HISS gives the F(Cl) defect in a sheet of CdClI (1 in 12) (remark: doubtful) an electron affinity of 3.06 eV.
rev-vdW-DF2 gives the (110) surface of TiRuO3 (P21/m) (10.8 Å film) (remark: doubtful: it includes the strain energy of another functional's geometry) a surface energy of 1.21 J/m2.
r2SCAN predicts that the (100) face of CoTi2 (I4/mcm) (8.7 Å film) has a density of states within about 0.2 eV of the Fermi level of 1.043 states/eV per atom.
rVV10 predicts that Bi substituting for V in Hf2TiV2S10 (P-3m1) (1 in 6) has a net spin moment of the cell of 3.987 μB.
SCAN predicts that HfZr3O (Pm-3m) has a volume of 18.4 Å³/atom.
PET-OMat-S (machine-learned potential) predicts that the Cs(K)× defect in ordered Cs0.5K0.5InPb (P4mm) (24-atom cell, from the pure elements) has a formation energy of -0.06 eV.
HSE03 gives Zn3Sr (Pmmn) a density of states within about 0.4 eV of the Fermi level of 0.428 states/eV per atom.
PBEsol+DMFT gives In3RhIr2Zr3 (P-62m) a largest lasting moment of a d shell in the paramagnet of 0.114 μB, a largest instantaneous moment of a d shell of 1.163 μB and a mass enhancement of the quasiparticles of 1.052.
PBEsol gives the (010) face of GaZn2LaGe (Imm2) (8.6 Å film) (remark: doubtful) a density of states within about 0.2 eV of the Fermi level of 0.506 states/eV per atom.
PBEsol predicts that the Mn(Ag) defect (site 2 of 2) in SnAg2BaS3Se (P1) (1 in 8) has a substitution energy of 0.47 eV.
HSE06 predicts that AlScGe (C2/m) has a calculated band gap of 0.00 eV.
PBEsol gives As substituting for S (site 3 of 3) in La3CuSiS7 (P63) (1 in 28) a net spin moment of the cell of 1 μB and a largest spin moment on one atom of 0.264 μB.